Calculated properties

Calculations on N_{i}-Fe_{Ga} in wurtzite gallium mononitride (P63mc) (charge +2, spin 2, about C1 symmetry, nucleus: Ga with 4 N at 1.93 to 1.97 Å, 3.19 Å from the atom with the most spin) with PBEsol on HSE06 geometries (remark: may be spin-contaminated; the isotropic part lacks core polarization) yield an isotropic ⁶⁹Ga hyperfine coupling a of 11.9 MHz and an axial ⁶⁹Ga hyperfine coupling b (A∥ = a + 2b) of 1.35 MHz. Calculations on an Au_{Ga} center in zinc-blende gallium monoarsenide (F-43m) (most favourable atomic arrangement for each defect charge) with HSE06 yield a lowest principal value of the elastic dipole (positive if it expands the crystal) (charge -1, Fermi level at the valence band top) of -1.8 eV, a middle principal value of the elastic dipole (positive if it expands the crystal) (charge -1, Fermi level at the valence band top) of 3.6 eV and a highest principal value of the elastic dipole (positive if it expands the crystal) (charge -1, Fermi level at the valence band top) of 3.6 eV. With r²SCAN molecular dynamics, we obtain for a recoiling Ga atom in GaSb (F-43m) (bonded to 4 Sb, 144-atom cell at 0 K, kicked along [-1 0.15 0.55], 46° from pointing at a bonded neighbour, on a line that passes 1.2 Å from the Sb atom 4.9 Å ahead) (remark: not checked against measurements; the atoms were still rearranging at a trajectory's end) a threshold displacement energy (for any lasting damage) of 23.7 eV and a threshold displacement energy (for a Frenkel pair, not necessarily of the struck atom) of 26.0 eV. Calculations on the reaction CO2* → CO* + O* on Ir(211) precovered with 7.3 CO per nm² (A = 1.09 nm²) with rev-vdW-DF2 (remark: this method missed its lab check on clean surfaces' barriers; the layer rearranges into a lower form than its reference; the layer has a lower arrangement that the search missed; the barrier may be too high, as the path starts above the reactants' lowest state; counts from the reactant's rearranged layer) yield an activation barrier from the adsorbed reactant of 0.90 eV. Calculations on a freestanding nanowire (growth direction [001], diameter 0.78 nm) of TiSi2 (titanium disilicide) (Cmcm) (12 atoms per unit cell, composition Ti4Si8) with PBEsol on rescaled r²SCAN geometries yield a density of states at the Fermi level of 0.750 states/(eV atom). Calculations on thermal ALD of Pt on Pt(111) from Pt(CH3)2(cod), then H2O (doses: 10 Pa for 2 s then 100 Pa for 10 s, with 5 s purges, cod: 1,5-cyclooctadiene) with a mean-field microkinetic model on r²SCAN+rVV10//rev-vdW-DF2 (worse than guessing on published processes) (remark: this model missed its lab check; the precursor already loosens a ligand as it lands; the model has no sink for the precursor's carbon, so any that stays limits growth; self-limited growth, with solid C favoured) yield a net Pt growth per cycle (400 °C) of 1.5 atoms/nm². Calculations on a surface In atom (bonded to 3 P, and to O of the adsorbate; 0.4 Å below the adsorbate-free surface's top heavy atom) beside intact adsorbed RuO4 on pristine InP(110) (0.68 nm⁻² coverage) with r²SCAN on r²SCAN+rVV10 geometries (remark: partly dissociated, with a bond stretched by over 18%; at best metastable, as a reacted form is lower) yield a Bader charge of In (ground state) of 1.08 e and a Bader charge of In (with the core hole, counting its charge) of 1.27 e. With r²SCAN+rVV10, we obtain for the band of the antisymmetric C-H stretch of CH3 bonded to S (2 modes per cell) at the reacting site after the step OH* + MeSO3H → O3SMe* + H2O on hydroxyl-terminated monoclinic HfO2(-111) with 2.3 terminal and 2.3 bridged OH per nm² (simulation cell of 1.3 nm²) (remark: the product may have lower forms) a mean length of the stretching bonds of 1.089 Å and a Cartesian force constant between the bond's two atoms (along the bond) of 31.4 eV/Å². Calculations on fluorine substituting for oxygen in amorphous gallium zinc oxide with Ga:Zn = 1:2 (O site, d(O–Zn) = 1.90, 1.92, 1.95, 2.04 Å in the pristine structure) with HISS (remark: a learned potential made the glass; not checked against measurements; one site in one model) yield a Fermi level, counted upwards from the conduction band minimum, at which the ion takes two electrons and parts into a neutral O vacancy and a distant ion (charge +1) of -0.12 eV. With RPBE on r²SCAN geometries, we obtain for Pd dissolved in VN (vanadium(III) nitride) (P-6m2) (chemical potentials bounded by the elemental phases or spontaneous vacancy formation, competing compounds not considered) (remark: the same calculation in r2SCAN missed its lab check; this route is in doubt) an equilibrium activation energy of diffusion by V vacancies, from its most stable site (V-rich) of 6.17 eV, an equilibrium activation energy of diffusion by N vacancies, from its most stable site (V-rich) of 4.85 eV, an equilibrium activation energy of diffusion by V vacancies, from its most stable site (N-rich) of 4.23 eV and an equilibrium activation energy of diffusion by N vacancies, from its most stable site (N-rich) of 10.69 eV. Calculations on a C atom (bonded to 3 H and N; one of 2 alike) of intact adsorbed (3-dimethylaminopropyl)dimethylindium on amorphous InGaZnO4 with a surface OH density of 6.9 nm⁻² (0.86 nm⁻² coverage) with r²SCAN ΔSCF on r²SCAN+rVV10 geometries (remark: its lab check passed, but had no case like this; one small patch, and a learned potential made the glass; the surface is metastable, as it has a lower form; partly dissociated, with a bond stretched by over 18%; a bond of the surface opens) yield a core-level C 1s binding energy (from the vacuum level of the adsorbate-free surface, calibrated to one measured line) of 290.42 eV. With PBE0-D3(BJ)//ωB97X-D3(BJ), we obtain for the gas-phase ligand exchange TaH3(CH3O)2 + AlH3 → TaH4(CH3O) + AlH2(CH3O) (remark: not checked against measurements; the saddle lies below the separated products) an activation enthalpy at 298 K (from separated reactants, singlet path) of -87.6 kJ/mol.